Computed values

WTaCSi in P3m1, on the lattice of WMoCSi; DFT-r2SCAN; calculated band gap 0.00 eV